Calculated properties

We ran rev-vdW-DF2//r2SCAN+rVV10 on the etch step *RuO3 + *F → RuO3F(g) (the Ru is an adatom, and takes F from the terrace) on Ru(0001) with a terrace F density of 1.0 per nm² (1.01 nm² cell) (remark: not checked against measurements; a structure isn't fully relaxed) and found that its ΔE_reaction (product adsorbed, most stable form found) is 0.29 eV.
When the elementary step MoO2Cl2* + Al* → MoO2Cl* + AlCl* on Mo(111) is calculated with RPBE//rev-vdW-DF2 (remark: this method puts whole depositions too far uphill), the ΔE_rxn (species adsorbed separately) is -0.49 eV.
When the reaction O-H* + MoCl5 → O-MoCl4* + HCl at a full inhibitor layer of ethanol (bound by EtOH + OH* → C2H5O* + H2O; 3.4 per nm²), less one molecule per cell, on OH-terminated amorphous SiO2 (4.1 OH nm⁻²) (1.45 nm² cell) is calculated with rev-vdW-DF2//r2SCAN+rVV10 (remark: not checked against measurements; one patch of a glass that a learned potential made; the slab has a lower form), the E(separated products) − E(separated reactants) is -0.43 eV.
We ran r2SCAN+rVV10 on the reaction SiHCl2* → SiHCl* + Cl* (decomposition of an adsorbed fragment; the group's Cl moves to a surface Si atom that is three or more bonds from its site, and its Si atom bonds to a surface Si atom that is two bonds from its site) at the two atoms of one dimer (Si-SiHCl2 and Si-H) on Si(001) 2×1 surface without co-adsorbates (2.36 nm² cell) (remark: not checked against measurements; a state with two lone dangling bonds may have a lower, spin-polarized form) and found that its reaction energy is -0.69 eV.